Computed values

1. gas-phase dissociative ionization e⁻ + LaPhCl2 → LaPhCl⁺ + Cl + 2 e⁻: CCSD(T)//ωB97X-D3(BJ) (remark: not checked against measurements) thermochemical threshold energy at 0 K 10.58 eV
2. gas-phase dissociative ionization e⁻ + V(NtBu)Cl3 → V(NtBu)Cl2 + Cl⁺ + 2 e⁻: B2GP-PLYP-D3(BJ)//ωB97X-D3(BJ) (remark: not checked against measurements; the double hybrid and the other functionals disagree; spin-contaminated) thermochemical threshold energy at 0 K 17.71 eV
3. the gas-phase dissociative electron attachment e⁻ + BBr3(NHMe2) → BBr3⁻ + HNMe2: CCSD(T)//ωB97X-D3(BJ) (remark: not checked against measurements) thermochemical threshold energy at 0 K 0.63 eV
4. gas-phase dissociative electron attachment e⁻ + As(OH)(OiPr)2 → As(OiPr)2 + OH⁻: PBE0-D3(BJ)//ωB97X-D3(BJ) (remark: not checked against measurements) thermochemical threshold energy at 0 K 2.18 eV
5. gas-phase dissociative ionization e⁻ + As(SMe)3 → As(SMe)2 + SMe⁺ (rearranged) + 2 e⁻: r2SCAN-D4//ωB97X-D3(BJ) (remark: not checked against measurements) thermochemical threshold energy at 0 K 10.33 eV
6. gas-phase dissociative electron attachment e⁻ + CoCp(CO)(NMe3) → CoCp(CO)⁻ + NMe3: B2GP-PLYP-D3(BJ)//ωB97X-D3(BJ) (remark: not checked against measurements; a ground state's spin is unsure; spin-contaminated) thermochemical threshold energy at 0 K -0.37 eV
7. the gas-phase dissociative ionization e⁻ + TeCl(OtBu) → Te(OtBu)⁺ + Cl + 2 e⁻: CCSD(T)//ωB97X-D3(BJ) (remark: not checked against measurements) thermochemical threshold energy at 0 K 10.66 eV
8. the gas-phase dissociative electron attachment e⁻ + Pt(CO)3(PMe3) → Pt(CO)3⁻ + PMe3: r2SCAN-D4//ωB97X-D3(BJ) (remark: not checked against measurements) thermochemical threshold energy at 0 K -0.26 eV
9. gas-phase ion-pair formation e⁻ + WCl5(NMe3) → WCl5⁻ + NMe3⁺ + e⁻: B2GP-PLYP-D3(BJ)//ωB97X-D3(BJ) (remark: not checked against measurements) thermochemical threshold energy at 0 K 5.66 eV
10. the gas-phase dissociative ionization e⁻ + Y(OH)(OiPr)2 → Y(OH)(OiPr)⁺ + OiPr + 2 e⁻: PBE0-D3(BJ)//ωB97X-D3(BJ) (remark: not checked against measurements) thermochemical threshold energy at 0 K 10.07 eV
11. MgCl⁻ formation through loss of neutral NiPr2 in DEA to gaseous MgCl(NiPr2): r2SCAN-D4//ωB97X-D3(BJ) (remark: not checked against measurements) thermochemical threshold energy at 0 K 1.43 eV
12. gas-phase dissociative electron attachment e⁻ + Te(OH)(OtBu) → Te(OtBu)⁻ + OH: CCSD(T)//ωB97X-D3(BJ) (remark: not checked against measurements) thermochemical threshold energy at 0 K 1.05 eV
13. gas-phase ion-pair formation e⁻ + GeCl3(OEt) → GeCl2(OEt)⁺ + Cl⁻ + e⁻: CCSD(T)//ωB97X-D3(BJ) (remark: not checked against measurements) thermochemical threshold energy at 0 K 8.27 eV
14. gas-phase ion-pair formation e⁻ + AsCl2(OiPr) → AsCl(OiPr)⁺ + Cl⁻ + e⁻: B2GP-PLYP-D3(BJ)//ωB97X-D3(BJ) (remark: not checked against measurements) thermochemical threshold energy at 0 K 7.28 eV
15. the gas-phase dissociative ionization e⁻ + GeCl3(NSi2H6) → GeCl2(NSi2H6)⁺ + Cl + 2 e⁻: CCSD(T)//ωB97X-D3(BJ) (remark: not checked against measurements) thermochemical threshold energy at 0 K 11.41 eV
16. gas-phase dissociative ionization e⁻ + NiH(iPr-amd) → Ni(iPr-amd) + H⁺ + 2 e⁻, iPr-amd: N,N'-diisopropylacetamidinato: ωB97M-V//ωB97X-D3(BJ) (remark: not checked against measurements) thermochemical threshold energy at 0 K 16.07 eV
17. gas-phase dissociative ionization e⁻ + Pt(CO)2(NCMe) → Pt(CO)2 + MeCN⁺ + 2 e⁻, NCMe: acetonitrile: CCSD(T)//ωB97X-D3(BJ) (remark: not checked against measurements) thermochemical threshold energy at 0 K 12.47 eV
18. gas-phase dissociative ionization e⁻ + AlMe2(NC4H8) → AlMe2⁺ + NC4H8 + 2 e⁻, ligand: pyrrolidino: ωB97M-V//ωB97X-D3(BJ) (remark: not checked against measurements) thermochemical threshold energy at 0 K 10.10 eV
19. F⁻ + TeF5⁺ ion-pair channel of gas-phase TeF6 under electron impact: CCSD(T)//ωB97X-D3(BJ) (remark: not checked against measurements) thermochemical threshold energy at 0 K 11.65 eV
20. gas-phase dissociative ionization e⁻ + Ni(vtms)(CO)3 → Ni(vtms)(CO)2 + CO⁺ + 2 e⁻, vtms: vinyltrimethylsilane: B2GP-PLYP-D3(BJ)//ωB97X-D3(BJ) (remark: not checked against measurements) thermochemical threshold energy at 0 K 15.29 eV
21. gas-phase dissociative electron attachment e⁻ + IrCp(vtms)(CO) → IrCp(vtms)⁻ (rearranged) + CO, vtms: vinyltrimethylsilane: r2SCAN-D4//ωB97X-D3(BJ) (remark: not checked against measurements) thermochemical threshold energy at 0 K 1.60 eV
22. the gas-phase dissociative electron attachment e⁻ + LaH(NMe2)2 → LaH(NMe2) + NMe2⁻: r2SCAN-D4//ωB97X-D3(BJ) (remark: not checked against measurements) thermochemical threshold energy at 0 K 2.93 eV
23. gas-phase dissociative ionization e⁻ + AsMe2(NEt2) → AsMe(NEt2)⁺ + CH3 + 2 e⁻: B2GP-PLYP-D3(BJ)//ωB97X-D3(BJ) (remark: not checked against measurements) thermochemical threshold energy at 0 K 8.62 eV
24. gas-phase dissociative electron attachment e⁻ + IrCp(vtms) → Ir(vtms)⁻ + Cp, vtms: vinyltrimethylsilane: ωB97M-V//ωB97X-D3(BJ) (remark: not checked against measurements) thermochemical threshold energy at 0 K 3.51 eV